compound & symmetry & system & method & remark & result \\
\hline
Sc in place of one Mo atom 1.5 Å below the Si-terminated Mo3Si(110) surface & - & - & r2SCAN+rVV10 on rescaled rev-vdW-DF2 geometries & the same calculation in rev-vdW-DF2 missed its lab check on pure metals & E_f(Sc_Mo) with respect to solid Sc and Mo -0.03 eV; segregation energy relative to the equivalent site 4.1 Å below the surface (negative if this site is favored) -0.05 eV \\
a-In–Ga–Zn–O with cation ratio In:Ga:Zn = 2:1:3 & - & In atom (bonded to 5 O; to 6 O without the defect; 2.50 Å from the defect) at an O vacancy holding one H (charge +1; as H on metal; the missing O was bonded to 2 In and 2 Zn; nearest metals Zn at 1.8 Å, In at 2.0 Å, In at 2.5 Å, Zn at 2.7 Å and In at 3.5 Å) & LAK on r2SCAN geometries & such values missed their lab check, which had only other elements; a learned potential made the glass & ¹¹⁵In quadrupolar coupling constant C_Q -203 MHz \\
beta-Ga2O3 & C2/m & Li on Ga's site next to Sn on Ga's site, charge 0, spin 1/2, on the Ga site with 6 O at a mean 2.00 Å and the Ga site with 6 O at a mean 2.00 Å, about C1 symmetry, nucleus: O with 3 Ga at 1.84 to 1.96 Å, 2.98 Å from the atom with the most spin & HSE06 & - & net p-electron spin within the atom's projector augmented-wave sphere 0.024 electrons \\
Pd atom inserted into amorphous Si3N4 & - & charge state q = 0, lowest-energy site per supercell, averaged over supercells & DD-PBE0 on r2SCAN geometries & not checked against measurements; a learned potential made the glass; the guest binds to a flaw of the glass in some cells; the glass settled further in some cells & E_sol vs. isolated Pd atom -2.10 eV \\
a-In–Ga–Zn–O with cation ratio In:Ga:Zn = 3:1:1 & - & O atom (bonded to 2 In and 2 Zn at 1.94 to 2.45 Å), melt-quench model no. 6, without defects & HSE06 on r2SCAN geometries & such values missed their lab check; a learned potential made the glass; the sign means little, as η is near 1 & NQCC C_Q for ¹⁷O -3.88 MHz \\
β-silicon nitride & - & Rh_Si defect, charge state +1 & HSE06 (partly with r2SCAN force constants) + T-matrix & not checked against measurements; the defect's scattering is probably a little low; a charged defect's resonance can depend on the cell's size; this method makes the pure crystal's conductivity far too high & lowest resonance frequency of phonon scattering from scattering phase shifts, sharp and broad resonances alike 3.3 THz \\
ordered Mg0.75Cd0.25Te & P-43m, cubic & S_Te defect, ordered alloy, chemical potentials referenced to the elemental phases & HSE06 & not checked against measurements & midgap formation energy -0.68 eV; energetically most favorable charge state, Fermi level halfway between VBM and CBM 0.00 e; defect formation energy of the 0 charge state for E_F at the valence band edge -0.68 eV \\
ScAl & Pm-3m & free-standing 1.52 nm diameter [100] nanowire, 32 atoms per repeat, as Al16Sc16, 300 K, current along the wire & r2SCAN & not checked against measurements; magnetic here, unlike the bulk, perhaps spuriously & ballistic conductance at -0.2 eV relative to the Fermi level 9.95 G₀; ballistic conductance at -0.1 eV relative to the Fermi level 9.05 G₀; ballistic conductance at +0.1 eV relative to the Fermi level 9.74 G₀; ballistic conductance at +0.2 eV relative to the Fermi level 9.87 G₀ \\
ordered Hf0.5Zr0.5O2 & Pc, monoclinic & Si_Hf-Va_O complex, polar orthorhombic phase, Hf and Zr in alternate (001) planes, charge +1, spin 1/2, on the O site with 2 Hf and 2 Zr at a mean 2.19 Å, about C1 symmetry, nucleus: Zr with 6 O at 2.04 to 2.26 Å, 3.49 Å from the atom with the most spin & PBEsol on HSE06 geometries & this charge is never the stable one & atomic spin population (Voronoi partitioning) 0.224 electrons \\
α-Al2O3 & R-3c & interstitial Mo, net spin 1 μB at charge -1 and 0 μB at charge -2 & HSE06 & one charge is never the lowest (negative U); such values missed their lab check & lattice relaxation energy in charge state -1, starting from the relaxed structure of charge state -2 1.08 eV; dimensionless Huang–Rhys coupling constant S for the defect relaxing in charge state -1 from its charge -2 geometry 15; 1D effective phonon energy ħΩ, charge -1, -1/-2 CCD 62 meV; lattice relaxation energy in charge state -2, starting from the relaxed structure of charge state -1 1.07 eV; dimensionless Huang–Rhys coupling constant S for the defect relaxing in charge state -2 from its charge -1 geometry 15; 1D effective phonon energy ħΩ, charge -2, -1/-2 CCD 61 meV \\
Ca(C10H12N2O8)(H2O)2²⁻ ion in water solution & - & dodecahedral, singlet, ligand bound by 2 amine N and 4 carboxyl O; ligand, in any protonation state: ethylenediaminetetraacetate & B3LYP-D4/C-PCM with no outer waters & - & shortest calcium–carboxyl oxygen bond length 2.358 Å; maximum Ca–O(carboxyl) bond distance 2.396 Å; Ca–N(amine) distance 2.626 Å; shortest Ca–OH2 bond length 2.505 Å; Ca–H2O bond length (max) 2.565 Å \\
polar orthorhombic (Pca21) Hf0.5Zr0.5O2 with Sc on 12.5% of the cation sites and compensating vacancies on 3.12% of the O sites & - & clamped to the polar phase's (111) plane at 0% biaxial strain, in its own lowest orientation, one quasi-random Hf14Zr14Sc4O62 cell & r2SCAN+rVV10 & not checked against measurements & smallest pseudocubic lattice constant 5.048 Å; intermediate pseudocubic lattice constant 5.089 Å; length of the longest pseudocubic cell edge 5.214 Å \\
amorphous Ga-Zn-O with Ga:Zn = 1:1 & - & O atom (bonded to 2 Ga and 1 Zn; 3.04 Å from the defect) at an O vacancy (charge +2; the missing O was bonded to 2 Ga and 1 Zn; nearest metals Ga at 2.0 Å, Ga at 2.4 Å, Zn at 2.7 Å, Ga at 3.5 Å and Ga at 3.7 Å) & HSE06 on r2SCAN geometries & such values missed their lab check; a learned potential made the glass; the sign means little, as η is near 1 & NQCC C_Q for ¹⁷O 5.24 MHz \\
wurtzite zinc oxide & P63mc, hexagonal & S_O-Va_Zn complex, charge -1, spin 1/2, about Cs symmetry, nucleus: O with 4 Zn at 1.96 to 1.99 Å, 3.59 Å from the atom with the most spin, mean of 2 alike & HSE06 & this charge is never the stable one & ¹⁷O principal hyperfine coupling constant (smallest in magnitude) -0.42 MHz; oxygen-17 hyperfine interaction tensor eigenvalue with the middle absolute value -0.47 MHz; principal component of A(¹⁷O) with the largest absolute value -12.1 MHz; core-polarization contribution to the ¹⁷O isotropic hyperfine coupling constant 3.30 MHz \\
amorphous In-Ga-O with In:Ga = 1:5 & - & O atom (neighbours Ga at 1.87 Å (which has 4 O), Ga at 1.88 Å (4 O), Ga at 1.90 Å (4 O)), quenched sample #3, defects: none, rearranged to lower energy, broadening: 1 eV, energy calibration: measured ZnO peak & r2SCAN with half a core hole & not checked against measurements; a learned potential made the glass & absolute height of the 1st of 2 peaks in the oxygen K-edge absorption spectrum 1.29 Mb; O K-edge XANES peak height (absolute cross section, 2nd of 2 peaks) 1.45 Mb \\
one P atom on free-standing monolayer 1H-WS2 with one S vacancy in the upper face & - & - & r2SCAN+rVV10 & r2SCAN+rVV10 missed the one such barrier measured; bonds of the sheet break open; new bonds form within the sheet; a lower path may be missing; the atom probably desorbs more easily than it passes & barrier to pass through the sheet from where it lands, from above 6.74 eV; barrier to pass through the sheet from where it lands, from below 2.87 eV \\